Calculations on SiMe3(NMe2) adsorbed on Si(100)-(2×1), with one NH2 and one H on each dimer, and every NH2 on the same side of the row (intact molecule, surface coverage 0.85 nm^-2) with r²SCAN+rVV10 yield a shortest nonbonded distance from adsorbate N to surface H of 2.51 Å.